First-principles data

DFT-PBEsol predicts that a neutral Cu interstitial in LuF3 [Pm-3m] (32-atom cell) (remark: doubtful: two programs disagree under PBEsol) has a largest local magnetic moment (spin contribution) of 0.540 Bohr magnetons.